Computed values

Calculations on Zn substituting for Ru at the Σ3 (112)[1-10] symmetric tilt grain boundary in CsCl-type RuAl (4.59 solute atoms per nm²) with r²SCAN (remark: the solute changed the boundary's structure) yield a smallest distance between an zinc atom and any aluminum atom of 2.57 Å, a smallest distance between an zinc atom and any ruthenium atom of 2.58 Å, a Bader-analysis charge state of the zinc solute (negative = electrons gained) of -0.18 e and a Δδn (normal expansion, relative to clean GB) of 0.01 Å.

Calculations on θ-CuAl2 symmetric tilt grain boundary (101)[010] with substitutional Zn on Cu sites (4.34 solute atoms per nm²) with r²SCAN (remark: a lower structure of the clean boundary exists; the solute's site lies off the boundary plane) yield a smallest distance between an zinc atom and any aluminum atom of 2.47 Å, a smallest distance between an zinc atom and any copper atom of 2.49 Å, a Bader-analysis charge state of the zinc solute (negative = electrons gained) of -1.32 e and a Δδn (normal expansion, relative to clean GB) of 0.12 Å.